r²SCAN+U gives trigonal Ba1 Cu1 O2 (P3121, No. 152) a G of 27 GPa and a Young's modulus of 72 GPa. r²SCAN+rVV10 predicts that Bi6CdTe4 (P-3m1) has a G of 11 GPa and a Young's modulus of 31 GPa. r²SCAN+rVV10 gives Mg3Si(BO3)2(CO3)2 (C2) a G of 69 GPa and a Young's modulus of 181 GPa. r²SCAN predicts that LiBe2NbO4 (P63/mmc) has a G of 130 GPa and a Young's modulus of 315 GPa. r²SCAN gives tetragonal Mo10 P1 Si5 (I422, No. 97) a G of 120 GPa and a Young's modulus of 311 GPa. r²SCAN gives cubic Fe4 Sc1 Y1 (F-43m, No. 216) a G of 27 GPa and a Young's modulus of 74 GPa. r²SCAN+rVV10 gives monoclinic Be2 Mg1 Se3 (Cc, No. 9) a G of 35 GPa and a Young's modulus of 91 GPa. r²SCAN gives orthorhombic B4 Mg1 Ti1 (Pmmm, No. 47) a G of 196 GPa and a Young's modulus of 444 GPa.